Simulation summary

the Pt-Ga-Sn compound Pt12GaSn3 (P4/mmm) was studied in DFT-r2SCAN, where its CIELAB lightness L* equals 83, its CIE 1976 a* coordinate equals -1, its CIE b* equals 2 and its C* (CIELAB color) equals 2. Within DFT-r2SCAN, the scandium chromium cobalt carbide Sc2Cr4Co3C3 (C2/c) is found to have a g(E_F) of 0.68 per eV per atom. Within DFT-r2SCAN, CsTlTiO3 (Cmcm) is found to have a computed lowest direct bandgap of 3.64 eV and a computed band gap including spin-orbit coupling of 3.14 eV. Li2MnF6 (P-3m1) was studied in r2SCAN+U, where its average net Bader charge per Li atom equals 0.92 e, its average net Bader charge per Mn atom equals 2.29 e and its average net Bader charge per F atom equals -0.69 e.